DFT results

DFT (r2SCAN) predicts that lanthanum arsenide (La4As3) (I-43d) has a density of 6.60 g/cm³, an energy above competing phases of 40 meV/atom, a cohesive energy of 5.01 eV/atom and a states at Fermi level of 1.10 per eV per atom.
DFT (r2SCAN) predicts that intermetallic ScNi2Ga (P63/mmc) has a spin polarisation of the current, negative for the minority spin of 0.00 %, a lowest plasma frequency of any direction of 3.98 eV, a highest plasma frequency of any direction of 5.24 eV, a resistivity times mean free path of 9.4 10⁻¹⁶ Ω m², a resistivity times mean free path, along the best axis of 8.2 10⁻¹⁶ Ω m² and a resistivity times mean free path, along the worst axis of 13.5 10⁻¹⁶ Ω m².
DFT (r2SCAN) predicts that scandium phosphide (ScP) (P63/mmc) has a bulk modulus of 102 GPa.
r2SCAN+rVV10 gives bismuth scandium sulfide (Bi3ScS6) (R-3) a binding energy of a hydrogen-like donor of 7.6 meV, an orbital radius of a hydrogen-like donor of 28.6 Å and a static permittivity that screens a point charge of 33.1.